Computed values

crystal & symmetry & case & theory & (0001) out-of-plane strain [%] \\
\hline
trigonal Zn3Cd3Se5Te & P3m1 & (0001) in-plane biaxial strain of -0.8% & HSE & 0.547 \\
trigonal WNbSe2Te2 & P3m1 & (0001) in-plane biaxial strain of +1% & r2SCAN+rVV10 & -0.458 \\
rhombohedral Cd3Au2Sc2 & R-3m & (0001) in-plane biaxial strain of -2.4% & r²SCAN & 1.999 \\
trigonal Y3PSb2 & P-3m1 & (0001) in-plane biaxial strain of +1.5% & r²SCAN & -1.232 \\
Ga5N4Sb & R3m & +0.5% biaxial strain in the (0001) plane & r2SCAN+rVV10 & -0.164 \\
Cu3Se2 & R32 & +3.6% biaxial strain in the (0001) plane & r²SCAN & -3.836 \\
YSc2Al2N5 & R3m & -1% biaxial strain in the (0001) plane & r²SCAN & 0.367 \\
trigonal Sc2LuLa3O9 & P3m1 & (0001) in-plane biaxial strain of -1% & HSE & 1.141 \\